DFT results

Compound & Space group & Case & Theory & Result \\
\hline
RbNiO2 & C2/m & - & r2SCAN+U & bulk modulus K 38 GPa \\
Ba3Co(CN)3 & P63/m & - & DFT (r2SCAN) & ρ 4.43 g/cm^3; formation energy ΔEcp relative to the most competing phases -135 meV/atom; cohesive energy 5.54 eV atom⁻¹ \\
orthorhombic NiRh2Bi6(1 1 0) surface & #58 & spin-unpolarized & DFT (r2SCAN) & surface energy 0.76 J/m² \\
monoclinic Sc2Hf3N6 & #12 & - & DFT (r2SCAN) & ρ 8.54 g/cm^3; formation energy ΔEcp relative to the most competing phases 54 meV/atom; cohesive energy 7.02 eV atom⁻¹ \\